{"formula": "Sn₂PtS₃Se₃", "sg": "P3m1, No. 156", "case": "+1.2% uniaxial strain along [0001]", "xc": "r²SCAN+D3(BJ)", "remark": "without LO-TO splitting", "top optical phonon [cm⁻¹]": 338}